Compound  Case  Theory  Remark  ¹⁷O NMR quadrupolar coupling parameter C_Q [MHz]
low-density amorphous InGaZnO4 (5.53 g/cm³)  O atom (bonded to 2 In, 1 Ga and 1 Zn; 3.48 Å from the defect) at an O vacancy holding one H (charge +1; as H on metal; the missing O was bonded to 3 In and 1 Ga; nearest metals Ga at 1.9 Å, In at 2.3 Å, In at 2.4 Å, In at 2.5 Å and In at 3.0 Å)  HSE06 on r2SCAN geometries  such values missed their lab check; a learned potential made the glass  2.92